O-deficient site (V_O) with added N close to the a-HfO2/a-InGa3Zn2O8 interface, 1.4 Å into the amorphous InGa3Zn2O8 from interface 1 by DFT-HSE06 (remark: one site in one model; a metastable level; the glass itself may hold the carrier; this method missed its lab check) => ε(0/-1) − E_VBM, a-InGa3Zn2O8 2.01 eV